1. CdSnSe₂ in P4mm, tetragonal: LDA mean density of states in a window of roughly ±0.2 eV centred on EF 0.304 states/eV per atom, avg. Fermi velocity vF 3.822 10⁵ m/s
2. WReSeTe3 in P3m1: rev-vdW-DF2 mean density of states in a window of roughly ±0.2 eV centred on EF 0.557 states/eV per atom
3. HfTiCN in P4/mmm, tetragonal, +2.25% (001) biaxial strain, out-of-plane dimension fixed: r2SCAN mean density of states in a window of roughly ±0.2 eV centred on EF 0.291 states/eV per atom, avg. Fermi velocity vF 6.824 10⁵ m/s, strain energy per atom 22.95 meV per atom, mean in-plane normal stress in the tension-positive convention 14.36 GPa
4. Cu₂LaSi₂ in I4/mmm, tetragonal, +1.5% strain applied along the [110] axis: PBE mean density of states in a window of roughly ±0.2 eV centred on EF 0.294 states/eV per atom
5. Ni₆CoFe in P4/mmm, tetragonal: PBEsol mean density of states in a window of roughly ±0.2 eV centred on EF 1.265 states/eV per atom, spin polarization P close to the Fermi level -75.20 %, maximum spin magnetic moment on a single atom 2.795 μB
6. In₃Au₂Co in P3m1, trigonal: r2SCAN (remark: doubtful) mean density of states in a window of roughly ±0.2 eV centred on EF 0.409 states/eV per atom
7. Cu3PdN in Pm-3m: PBEsol mean density of states in a window of roughly ±0.2 eV centred on EF 0.113 states/eV per atom
8. AlB2-type YB₂, -0.75% strain applied along the [11̄00] axis: LDA mean density of states in a window of roughly ±0.2 eV centred on EF 0.332 states/eV per atom, avg. Fermi velocity vF 6.008 10⁵ m/s, strain energy per atom 0.812 meV per atom, uniaxial normal stress (compression negative) -2.718 GPa